First-principles data

| Compound | Space group | Case | Method | Mean distance to the nearest neighbour [Å] | Mean distance from the Cu site to its 12 nearest neighbours [Å] |
|---|---|---|---|---|---|
| Co2 Cu4 Mn1 Pt1 | #42 | fixed MnCo₂Ni₄Pt cell | r²SCAN | 2.503 | 2.546 |